First-principles data

At the PBE0-D3(BJ)/SMD//B3LYP-D4 level, the aqueous-phase H2O2 oxidation of the Ge-Ge bond in a GeH(GeH3)(SiH3)-GeH3 cluster representing SiGe (3 additional explicit water molecules, 1 M etchant, single-step oxidation) (remark: this method missed its lab check) shows a Gibbs energy of the transition state relative to the separated reactants (2 Ge-O bonds form, Ge-Ge breaks and O-O breaks, 25 °C) of 165.2 kJ mol⁻¹. At the ωB97M-V/SMD//B3LYP-D4 level, Ge-Si bond oxidation by H2O2 + HCl in water (SiGe, cluster model GeH2(SiH3)-SiH3) (one-step oxidation by 1 molar preassociated etchant with 3 added explicit waters) (remark: this method missed its lab check) shows a G_TS − G_reactants (separated reactants) for forming Ge-O and Si-O, breaking Ge-Si and O-O and transferring 2 H, at 25 °C of 131.9 kJ mol⁻¹. According to r2SCAN-D4/SMD//B3LYP-D4, water-induced W–O bond scission in aqueous WO2(OH)-OWO2OH (a molecular model of WO3) (hydrolysis pathway, in pure water, 2 extra water molecules treated explicitly) (remark: this method missed its lab check; in ωB97M-V/SMD it lies below a neighboring minimum, so is no barrier from that side; includes the metal's uptake of water; the metal may hold too few waters; forms with a further bridge, which can be much lower, were left out) has a transition-state Gibbs energy with respect to the separated reactants (W–O scission, 25 °C) of -15.4 kJ mol⁻¹. According to r2SCAN-D4/SMD//B3LYP-D4, wet-chemical oxidation of the Ge-Ge bond in the SiGe model cluster Ge(SiH3)2(OH)-GeH3 by aqueous peracetic acid (3 additional explicit water molecules, 1 M etchant, single-step oxidation) (remark: this method missed its lab check) has a ΔG_TS relative to separated reactants, 2 Ge-O bond formations, Ge-Ge scission, O-O scission and H transfer, 25 °C of 83.0 kJ mol⁻¹.